Simulation summary

Within r2SCAN meta-GGA, YAu (Cmcm) is found to have a net magnetic moment μ of 0.0 μB/atom.
CdMn2O3 (Cc) was studied in r²SCAN+U, where its net magnetic moment μ equals 0.0 μB/atom.
Within r²SCAN+U+rVV10, K3Fe2Cl9 (R3m) is found to have a net magnetic moment μ of 0.0 μB/atom.
Within r²SCAN+rVV10, Mg2PdSb (Fm-3m) is found to have a net magnetic moment μ of 0.0 μB/atom.
CsPb2I5 (I4/mcm) was studied in DFT (PBE), where its net magnetic moment μ equals 0.0 μB/atom.
Within r2SCAN meta-GGA, LuCuGaO4 (R3m) is found to have a net magnetic moment μ of 0.0 μB/atom.
Li5Mn2CuP4 (I-4) was studied in r2SCAN meta-GGA, where its net magnetic moment μ equals 0.7 μB/atom.
Within r2SCAN meta-GGA, VN (P63/mmc) is found to have a net magnetic moment μ of 0.0 μB/atom.
Cs3Mo2Br9 (R3m) was studied in r²SCAN+rVV10, where its net magnetic moment μ equals 0.4 μB/atom.
Within r2SCAN meta-GGA, ThPb (Amm2) is found to have a net magnetic moment μ of 0.0 μB/atom.
Within r2SCAN meta-GGA, TaNF (I4/m) is found to have a net magnetic moment μ of 0.0 μB/atom.
Within r2SCAN meta-GGA, NaLiSi2O5 (C2221) is found to have a net magnetic moment μ of 0.0 μB/atom.
Within DFT (PBE), beta-caesium chromium triiodide is found to have a net magnetic moment μ of 0.0 μB/atom.
Within r²SCAN+rVV10, CsNaAg4Te3 (P4/mmm) is found to have a net magnetic moment μ of 0.0 μB/atom.
PbCr3O6 (C2/m) was studied in r²SCAN+rVV10, where its net magnetic moment μ equals 0.0 μB/atom.
Within DFT (PBEsol), LiMnBO3 (P-6) is found to have a net magnetic moment μ of 0.0 μB/atom.
lithium cobalt arsenate (Imma) was studied in r²SCAN+U, where its net magnetic moment μ equals 0.0 μB/atom.
Co2P3O10 (P21) was studied in r²SCAN+U, where its net magnetic moment μ equals 0.0 μB/atom.
Within r2SCAN meta-GGA, EuBPO5 (P3121) (remark: the magnetic order is undecided) is found to have a net magnetic moment μ of 0.9 μB/atom.
Within r²SCAN+rVV10, CuGa2I7 (P1) is found to have a net magnetic moment μ of 0.0 μB/atom.
Within r2SCAN meta-GGA, YSnF7 (P21) is found to have a net magnetic moment μ of 0.0 μB/atom.
Within DFT (PBE), CsZnSb (P4/nmm) is found to have a net magnetic moment μ of 0.0 μB/atom.
LuNiGa (Imm2) was studied in r2SCAN meta-GGA, where its net magnetic moment μ equals 0.0 μB/atom.
Within r2SCAN meta-GGA, CaCu4MgO8 (I-4) is found to have a net magnetic moment μ of 0.0 μB/atom.
Within DFT (PBE), LaZnAs (P63/mmc) is found to have a net magnetic moment μ of 0.0 μB/atom.
Within HSE06 hybrid DFT, LiYTe2 (R-3m) is found to have a net magnetic moment μ of 0.0 μB/atom.
Within r2SCAN meta-GGA, EuOs3Si3 (I4/mmm) is found to have a net magnetic moment μ of 0.9 μB/atom.
Within DFT (PBE), Cs2BaEuBr6 (P21/c) is found to have a net magnetic moment μ of 0.7 μB/atom.
CaLa3CuSb4 (R3m) was studied in DFT (PBE), where its net magnetic moment μ equals 0.0 μB/atom.
YMnIn (Amm2) was studied in r2SCAN meta-GGA (remark: the magnetic order is undecided), where its net magnetic moment μ equals 0.3 μB/atom.
Within r²SCAN+rVV10, Ca2SnI6 (P-3m1) is found to have a net magnetic moment μ of 0.0 μB/atom.
Ca2Zn3Al (R-3m) was studied in DFT (PBE), where its net magnetic moment μ equals 0.0 μB/atom.